Computed values

* 4H-SiC(0001), with one OH on each top Si atom, ordered monolayer of the aminosilane C11H19NSi (O-H* + R-SiMe2(NMe2) → O-SiMe2R* + HNMe2, R = benzyl), 2.44 molecules per nm², 1 per cell: rev-vdW-DF2 (remark: on the hexagonally stacked one of this polytype's two terraces) mean number of bonds to the surface 1 per molecule, bond length from the molecule's Si to the surface's O 1.68 Å